Calculated properties

Within SCAN, Ga₄PN₃ (space group No. 215) (remark: doubtful: it includes the strain energy of another functional's geometry) is found to have a ΔE_mix vs. F4̄3m GaP and F4̄3m GaN of 220.2 meV/atom.